vdW-DF3-opt2 run on Li3Nd2Te12Se2 (P-4m2) finished: mean atomic volume = 29 A^3/atom
phonons alone in r2SCAN, at 300 K run on Ni2BeSi2 (P-3m1) finished: electron λ_mfp (300 K, r2SCAN) = 20.9 nm
G0W0 from r2SCAN run on Os4AlSi3 (P4/mmm), start: r²SCAN finished: G0W0 electron lifetime at 2 eV = 14.2 fs, G0W0 electron inelastic mean free path at 2 eV = 5.4 nm, G0W0 hole lifetime at 2 eV = 7.7 fs, G0W0 hole inelastic mean free path at 2 eV = 3.5 nm, G0W0 electron inelastic mean free path at 5 eV = 3.0 nm
r2SCAN run on LiTi3S4 (P-3m1), (10-10) surface finished: work function φ = 4.4 eV